First-principles data

Ir2Al5 in Cccm
functional: r2SCAN
states at the Fermi level per eV per atom of its element (Ir 5d): 0.27
states at the Fermi level per eV per atom of its element (Al 3p): 0.15